{"formula": "BaEr2CuO5", "sg": "Pnma", "xc": "PBE", "formation energy from the elements [eV per atom]": -2.71}